{"compound": "Ba2Al3GaO8", "space_group": "P3, No. 143", "method": "DFT (PBEsol)", "highest zone-centre vibration of the computed cell [cm⁻¹]": 945.0}
{"compound": "TaMoS2Se2", "space_group": "Pmc21, No. 26", "method": "r2SCAN+rVV10", "formation energy [eV/atom]": -1.00}
{"compound": "CrRhPtPd", "space_group": "Pm", "system": "neutral Rh-on-Cr antisite, 32-atom cell", "method": "hybrid DFT (HSE06)", "density of states within about 0.4 eV of the Fermi level [states/eV per atom]": 0.573, "spin polarisation near the Fermi level [%]": 8.20, "net spin moment of the cell [μB]": 1.229, "largest spin moment on one atom [μB]": 3.206}
{"compound": "(11-20) Zr2GaC surface", "space_group": "R3m, No. 160", "system": "4.9-Å-thick slab", "method": "PET-OMat-S (machine-learned potential)", "surface energy [J/m2]": 1.87}